Within optB86b-vdW on r²SCAN geometries, K migration by the vacancy mechanism in NbN (P-6m2) (on Nb's site, paired with a vacancy of Nb) (remark: the same calculation in r2SCAN missed its lab check; a structure wasn't relaxed in its final electronic state) is found to have a Q at fixed vacancy concentration of 2.28 eV.

Within TASK on r²SCAN geometries, InAlP2 (P-4m2) with 6.25% of the P sites occupied by Se (1.4×10²¹ cm⁻³) (ordered alloy, periodic array of neutral dopants, at the undoped r2SCAN lattice, no spin-orbit coupling) (remark: the same calculation in HSE06 missed its lab check; the sampled k-points may miss some valleys) is found to have a Fermi energy referenced to the VBM of 2.852 eV, an electron Drude effective mass of 0.473 mₑ and an unscreened plasma energy ħω_p of 1.99 eV.

Within rev-vdW-DF2, the band of the Hf-C stretch of CH3 bonded to Hf (mixed with the Hf-O stretch of O bonded to C and Hf; one mode per cell) at the reacting site after the step O-H* + Hf(MeCp)2Me(OMe) → O-Hf(MeCp)Me(OMe)* + MeCpH on α-cristobalite SiO2(101) surface with 4.9 single silanol groups per nm² (1.6 nm² cell) (remark: not checked against measurements; the product may have lower forms) is found to have an IR intensity per cell with the field normal to the surface of 0.0 km/mol.

Within HSE06, Fe on Ga's site with added H near the interface of SiO2 on the polar faces of GaN (3.2 Å into the GaN from interface 1, the Ga face, (0001), of GaN against SiO2) (remark: one site in one model; one charge is only metastable; its depth differs with its charge; not checked against measurements) is found to have an ε(0/-1) − E_VBM, GaN of 3.29 eV.

Within r2SCAN, Ir_Zr in monoclinic zirconia (P21/c) (net spin 4 μB at charge +3 and 3 μB at charge +2) (remark: the spin is unsure; one charge would lose its carrier to a band; the host also self-traps holes; such energies were too low in their lab check) is found to have a vertical optical ionization energy, hole to the valence band, initial charge state +3 of 0.64 eV.

Within HSE06 on r²SCAN geometries, Na on an interstitial site at the Te core of the interstitial-type Frank partial dislocation in cubic CdTe (cadmium telluride) (F-43m) (Burgers vector 1/3⟨111⟩, line along ⟨110⟩, fault plane (111), lowest core structure found, one defect per 18.5 Å of line) (remark: not checked against measurements) is found to have a most stable charge state at the dislocation core with the Fermi level at mid-gap of 1 e and a most stable charge state in the bulk with the Fermi level at mid-gap of 1 e.

the reaction (CH3)3CNH2* → CH3C(CH2)(CH3)NH2* + H* on Ir(111) precovered with 1.9 (EtCp) per nm² (1.61 nm² cell) was studied in optB88-vdW//rev-vdW-DF2 (remark: the same calculation in rev-vdW-DF2 missed its lab check on clean surfaces' barriers; any barrier to entering the layer is left out), where its Ea,app (from the gas-phase reactant) equals -0.42 eV.

Within r2SCAN, the N_O-Sr_Hf complex in ordered Hf0.5Zr0.5O2 (Pc) (polar orthorhombic phase, Hf and Zr in alternate (001) planes, charge +2, at a 3-fold site of O, C1 symmetry, atom: the defect's N, with 2 O, 1 Zr, 1 Sr and 1 Hf as neighbours) is found to have a single-atom spring constant k_max along the stiffest direction with all other atoms clamped of 43.9 eV/Å², a middle eigenvalue of the on-site force-constant matrix with all other atoms held fixed of 33.4 eV/Å² and an on-site force constant along the softest direction (all other atoms fixed) of 6.61 eV/Å².

Within PBEsol on r²SCAN+rVV10 geometries, a shorted capacitor of wurtzite Al0.67Sc0.33N (0001) between Ti-ended TiN(111) electrodes (8 cation planes thick, ordered alloy with zigzag chains of the rarer cation, rock-salt TiN strained to fit the film, abrupt single-domain model, with Ta in place of the metal of the electrode's first plane at its top interface, polarized toward the top interface) (remark: the same calculation in HSE06 missed its lab check; the electrode is strained by up to 5.6%) is found to have an electron barrier height for polarization directed away from the interface of 0.51 eV, an EC − EF at the interface that the polarisation points towards of 1.33 eV, a hole Schottky barrier height with polarization pointing away from the interface of 2.38 eV and a φBp at the interface where P points from the film into the electrode of 1.56 eV.

Within LDA, HfO2:(Y,W) in the polar Pca2₁ phase, on 12.5% and 6.25% of cation sites respectively (stress-free, one quasi-random Hf26Y4W2O64 cell) (remark: not checked against measurements) is found to have a Hill average of the bulk modulus, KH of 212 GPa and a Hill-averaged shear modulus of 107 GPa.

CH2C(CH)CH2 on η2-CuAl(001), Al/Cu termination, axes chosen so that b < c < a was studied in optB88-vdW//rev-vdW-DF2 (remark: the same calculation in rev-vdW-DF2 missed its lab check), where its E_f (vs. CH4(g), H2(g)) equals 3.26 eV.

The recoil ejection of OH from the surface of rearranged form of hydroxylated hexagonal La2O3(0001), with OH (kick along the outward normal to the group OH as a whole, which has 2 O-La bonds to the surface and whose O lies 0.76 Å below the highest atom, 1.20 nm² cell at 0 K, one trajectory after a recoil of 6.239 eV) was studied in r²SCAN molecular dynamics, where its out-of-plane translational kinetic energy of the OH group at time 54.62 fs equals 2.14 eV and its out-of-plane translational kinetic energy of the OH group at time 65.12 fs equals 1.87 eV.

Within HSE06 on r²SCAN+rVV10 geometries, the AbbA BcA-stacked ZrSSe/GaSe heterobilayer with ZrSSe on top (Se-Zr-S from the bottom) (sites lettered from the bottom, anions in capitals, strained to a common lattice) (remark: not checked against measurements) is found to have a calculated Eg of 1.22 eV.

The S_Ge-Va_Ge complex in diamond-cubic germanium (Fd-3m) (in its lowest form at each charge) was studied in DD-r²SCAN (remark: the spin is unsure; one charge would lose its carrier to a band), where its (0/+) defect level above the top of the valence band equals -0.01 eV, its linear pressure coefficient of ε(+1/0) − E_VBM equals -5 meV/GPa and its rate of change with pressure of EC − ET for the (+1/0) level equals 54 meV/GPa.

Within r2SCAN, an O atom (bonded to 2 In and 2 Zn; 3.51 Å from the defect) at an O vacancy (charge 0; the missing O was bonded to 1 In and 3 Zn; nearest metals Zn at 1.6 Å, In at 1.6 Å, Zn at 2.2 Å, Zn at 2.8 Å and In at 3.3 Å) in amorphous In-Zn-O with In:Zn = 1:2 (remark: not checked against measurements; a learned potential made the glass; it may ionize in a larger cell; with the core hole its sign may differ) is found to have an O 1s BE shift (initial state only) vs. mean O BE of the defect-free film of 0.44 eV and an O 1s binding energy shift in the initial-state approximation, relative to the same atom without the defect of 0.06 eV.

The removal of one surface atom as SiF4(g) on β-Si3N4(0001) with 6.0 F and 6.0 NH per nm², after adsorbing 5.3 HF per nm² (1.50 nm² cell) was studied in rev-vdW-DF2//r²SCAN+rVV10 (remark: not checked against measurements; a rebuilt layer, which a real surface needn't reach; an upper bound), where its ΔE_removal at the most favorable site found, with any ligands drawn from the surface equals 1.50 eV.

A W atom (bonded to 1 O at 1.95 Å, 1 N at 2.08 Å and 6 W at 2.72 to 3.32 Å; bonded to the added N; in the electrode's outer plane that the polarization points away from) at N on O's site (1.3 Å outside the electrode's outer plane that the polarization points away from) in a stack of orthorhombic Hf0.5Zr0.5O2 capacitor with W(001) electrodes and 6.0 excess oxygen atoms per nm² was studied in r²SCAN ΔSCF (remark: atoms' shifts narrowly missed their lab check; one small model of the interface; the stack has a lower, rebuilt form), where its W 4f core-level shift relative to the same atom in the defect-free structure equals -0.10 eV.

An In atom (bonded to 6 O at 2.11 to 2.29 Å) in a-InGaZnO (In:Ga:Zn = 3:2:1) (defect-free, quenched sample 3) was studied in r²SCAN with semicore states (remark: such values missed their lab check, which had only other elements; a learned potential made the glass; the sign means little, as η is near 1), where its ¹¹⁵In NQCC (C_Q) equals -151 MHz.

Within r2SCAN, Au_Si in orthorhombic TiSi (titanium monosilicide) (Pnma) is found to have a Bader charge on Au of -1.93 e, a magnetic moment on the Au atom of 0 Bohr magnetons, a V_rel of 8.8 Å^3, a minimum Au-Si distance of 2.42 angstrom and a minimum Au-Ti distance of 2.65 angstrom.

Within ωB97M-V/SMD//B3LYP-D4, Zn–S bond oxidation in Zn(OH)(H2O)2-SH (ZnS cluster model) by aqueous H2O2 (3 further explicit waters, etchant at 1 mol/L, multistep oxidation) (remark: this method missed its lab check; includes the metal's uptake of water; the metal may hold too few waters) is found to have a free energy of the pre-reaction complex with respect to the isolated reactants at 25 °C of -3.8 kJ mol⁻¹, a Gibbs energy of activation for TS1 measured from the separated reactants (Zn-O formation and H transfer, 25 °C) of 26.9 kJ mol⁻¹, a Gibbs free energy of the intermediate (bond intact, new non-water ligand on the metal) relative to the separated reactants at 25 °C of 0.3 kJ mol⁻¹ and a ΔG(separated reactants → product complex) at 25 °C of -163.5 kJ mol⁻¹.

Within r²SCAN on HSE06 geometries, Lu on Hf's site in HfO2 (Pca21) (charge +1, spin 1, about C1 symmetry, nucleus: Lu with 7 O at 2.13 to 2.39 Å, part of the defect, 2.35 Å from the atom with the most spin) (remark: a lower, rearranged state exists; the electron may be partly the host's own) is found to have a Voronoi atomic spin population ρ of 0.015 electrons.

loss of one H atom from adsorbed SiH2I2 to the surface, forming SiHI2* and H*, on Si-terminated Mo5Si3(110) was studied in RPBE//rev-vdW-DF2 (remark: not checked against measurements), where its energy change of the surface reaction, each species adsorbed on its own equals -0.80 eV.

Within r²SCAN+rVV10, the band of the umbrella of CH3 bonded to Si (one mode per cell) at the reacting site after the step SiH3CH3(g) → SiH2CH3* + H* (at the two atoms of one dimer (bare Si and bare Ge)) on clean Si(001)-2×1 (2.4 nm² cell) (remark: not checked against measurements; the product may have lower forms) is found to have an IR intensity per cell with the field normal to the surface of 0.2 km/mol.

Within ωB97M-V/C-PCM//B3LYP-D4, hydrolysis of the Si–N bond in the silicon nitride cluster model SiF3-NHSiH3 by water in aqueous solution (no further explicit waters, etchant at 1 mol/L, associative path) (remark: this method missed its lab check; ωB97M-V's Si-N barriers are far below those from measured etch rates) is found to have a ΔG‡(25 °C, largest rise from reactants or any earlier minimum) of 103.8 kJ mol⁻¹ and a common logarithm of the transition-state theory (TST) rate per bond per second in pure water at 25 °C of -5.4.

An O atom (bonded to 1 Ga and 3 Zn; 3.21 Å from the defect) at an O vacancy holding two H (charge 0; as two H on metals; the missing O was bonded to 1 Ga and 3 Zn; nearest metals Ga at 1.6 Å, Zn at 2.1 Å, Zn at 2.2 Å, Zn at 3.0 Å and Zn at 3.5 Å) in amorphous Ga-Zn-O with Ga:Zn = 1:5 was studied in r2SCAN (remark: not checked against measurements; a learned potential made the glass; includes a lasting rearrangement of the glass; with the core hole its sign may differ), where its O 1s BE shift (initial state only) vs. mean O BE of the defect-free film equals 0.17 eV and its O 1s binding energy shift in the initial-state approximation, relative to the same atom without the defect equals 0.04 eV.

Nb_Ni in NiAl(110) (Al/Ni-terminated, site depth 0.2 Å) was studied in BEEF-vdW on rescaled rev-vdW-DF2 geometries (remark: the same calculation in rev-vdW-DF2 missed its lab check on pure metals), where its reaction energy for substituting Nb for Ni, consuming solid Nb and forming ferromagnetic solid Ni equals 1.70 eV and its impurity segregation energy, E(this site) − E(same site type 4.2 Å deep) equals -0.49 eV.

Within PBEsol, zb-AlN:B,La with B on 4.17% and La on 4.17% of cation sites (stress-free, one quasi-random Al44B2La2N48 cell) (remark: not checked against measurements) is found to have a ΔE relative to wurtzite of 48.7 meV per formula unit.

An O atom (neighbours Ga at 1.85 Å (which has 4 O), In at 2.10 Å (5 O), In at 2.18 Å (6 O); 3.98 Å from the defect) at an O vacancy (charge +2; the missing O was bonded to 3 Ga; nearest metals Ga at 2.0 Å, Ga at 2.2 Å, Ga at 2.3 Å, Ga at 3.2 Å and In at 3.5 Å) in amorphous In-Ga-O with In:Ga = 1:1 was studied in r2SCAN (remark: such values missed their lab check; a learned potential made the glass), where its ¹⁷O quadrupole coupling constant (C_Q) equals 6.37 MHz and its quadrupole asymmetry parameter η equals 0.36.

A Ga atom (bonded to 4 O at 1.82 to 1.89 Å) (the higher in coupling of 2 such) in amorphous Ga-Zn-O with Ga:Zn = 5:1 (defect-free, quenched sample 7) was studied in r²SCAN with semicore states (remark: such values missed their lab check; a learned potential made the glass), where its ⁷¹Ga quadrupolar coupling constant C_Q equals 20.6 MHz.

The Be_Al-S_N complex in wurtzite aluminum nitride (P63mc) (charge 0, atom: Al with 3 N at 1.85 to 1.86 Å and 1 S at 2.24 Å, 2.2 Å from the defect) was studied in r²SCAN ΔSCF (remark: such values missed their lab check, which had only other elements), where its Al 2p XPS chemical shift relative to the defect-free host equals 0.17 eV, its Al 2p initial-state CLS vs. defect-free bulk equals 0.27 eV and its ΔEB(Al 2p) due to final-state effects (vs. the pristine host) equals -0.10 eV.

Within optB88-vdW//rev-vdW-DF2, the reaction Si3H8* → SiH3SiH2* + SiH3* on Co/Si-terminated CoSi(100) precovered with 3.4 CH2CHCH2 per nm² (1.17 nm² cell) (remark: not checked against measurements; the layer rearranges into a higher form than its reference, and a lower one may exist; it may split as it lands) is found to have an energy change of the surface reaction, each species adsorbed on its own of -0.54 eV.

Within PBEsol on r²SCAN geometries, Rh_Al in cubic AuAl2 (purple plague) (Fm-3m) (remark: not checked against measurements) is found to have a defect formation energy of dissolved Rh, chemical potentials fixed by bulk Rh and bulk Al of 1.13 eV.